Calculated properties

epitaxial Pt strained to the in-plane lattice of Zn(0001)
functional: RPBE
remark: the same calculation in r2SCAN+rVV10 missed its lab check on wetting
energy per atom to add monolayer 1 from the unstrained bulk metal (negative if it wets): -0.09 eV
energy per atom to add monolayer 2 from the unstrained bulk metal: 0.23 eV
energy per atom to add monolayer 3 from the unstrained bulk metal: 0.10 eV
change in surface energy from the first monolayer, against the bulk metal: -0.24 J/m²
binding energy per atom of the first monolayer against free atoms (positive if bound): 4.92 eV
energy per atom to bury the first monolayer under the substrate's top layer: -0.34 eV

V_Te in free-standing monolayer 2H-MoTe2
functional: dielectric-dependent range-separated hybrid r2SCAN
most stable charge with Fermi level in mid gap: 0.00 e
highest stable charge: 0.00 e
lowest stable charge: -1 e